DFT results

freestanding ZrO2 membrane with (010) faces and 6 cation layers, derived from the polar oIII polymorph (Pca2_1), P ∥ c, bare 2×1 slab cell, 2 La-for-Zr substitution(s) and 1 O vacancy per 54 Å², dopants mid-film / r2SCAN+rVV10 (remark: not checked against measurements; the doped film is only metastable) / mean effective coordination number of La: 7.55 / mean bond length of La: 2.428 Å / mean Bader charge of La: 2.15 e / shortest distance from La to La: 4.84 Å / shortest distance from La to O vacancy: 2.13 Å / mean change in the bond vectors far from the dopants: 0.07 Å